r²SCAN+rVV10//rev-vdW-DF2 predicts that bond scission in CHNH* to give CH* and NH* on a β-Mo₂N(001) slab terminated by Mo and N atoms (remark: not checked against measurements) has a reaction energy relative to isolated adsorbed species, without coadsorbate interactions of -0.82 eV.
ωB97M-V//ωB97X-D3(BJ) predicts that the gas-phase insertion pathway from MoF₆ + SiCl₂ to Mo(SiCl₂F)F₅ (remark: this method missed its lab check on activation energies) has an enthalpic barrier at 298 K from infinitely separated reactants along the singlet reaction path of 37.7 kJ/mol.
r²SCAN+rVV10//rev-vdW-DF2 predicts that the surface reaction Ta(C₂H₅)Br₄* + H* → TaBr₄* + C₂H₆* on the Al-terminated Al₃Ta(110) surface (remark: this method puts whole depositions too far uphill) has a reaction energy relative to isolated adsorbed species, without coadsorbate interactions of -1.44 eV.
HSE06-D3(BJ)//r²SCAN+rVV10 predicts that the ligand transfer Cl* + CH3COOH → CH3COO* + HCl, which hands CH3COO to a top Hf atom (originally bonded to 4 O and 3 Cl) on chlorinated monoclinic HfO2(-111), with 9.2 Cl per nm² (1.31 nm² cell) (remark: not checked against measurements; a far lower form of the product probably exists; includes the strain of a crowded layer) has a reaction energy with products still adsorbed, relative to the separated reactants of -0.17 eV.
LAK on r²SCAN geometries gives a Zn atom (neighbours O at 1.83, 1.93 and 2.02 Å; nearest metal Zn at 2.80 Å; 3.68 Å from the defect) at an O vacancy holding one H (charge 0; as H on metal; the missing O was bonded to 4 Zn; nearest metals Zn at 1.7 Å, Zn at 2.1 Å, Zn at 2.2 Å, Zn at 2.7 Å and Ga at 3.2 Å) in amorphous gallium zinc oxide with an atomic Ga:Zn ratio of 1:5 (remark: a learned potential made the glass; it may ionize in a larger cell; this form is never the stable one in HSE06) a s-orbital spin population in the atom's PAW sphere of 0.007 electrons, an atomic p spin population (PAW sphere) of 0.003 electrons and a l = 2 spin population in the atom's PAW augmentation sphere of -0.001 electrons.
PBEsol gives a 2-atom Bi cluster on monolayer MoS2 (lowest form found, unreacted with the surface) (remark: the same calculation in r2SCAN+rVV10 missed its lab check) an energy gain per atom on clustering of isolated adatoms (positive if clustering is favorable) of 1.32 eV, a detachment energy of one atom to an isolated adatom of 2.64 eV and an energy released per atom on forming the adsorbed cluster from free gas-phase atoms (positive if exothermic) of 1.65 eV.
scalar-relativistic PBE0 predicts that the isolated neutral Tc–Hg diatomic system (lowest state found, E(AB) − E(A) − E(B)) (remark: not checked against measurements) has an interaction energy ΔE_int at 1.5 Å of 34.48 eV, an interaction energy ΔE_int at 1.6 Å of 23.53 eV, an interaction energy ΔE_int at 1.8 Å of 10.47 eV, an interaction energy ΔE_int at 2 Å of 4.400 eV, an interaction energy ΔE_int at 2.2 Å of 1.480 eV and an interaction energy ΔE_int at 2.4 Å of 0.233 eV.
PBE0-D3(BJ)//ωB97X-D3(BJ) predicts that the exchange reaction TiCl₄(g) + Al(N(CH₃)₂)3(g) → Ti(N(CH₃)₂)Cl₃(g) + Al(N(CH₃)₂)2Cl(g) (remark: not checked against measurements) has an enthalpy of reaction at 298 K of -56.3 kJ/mol.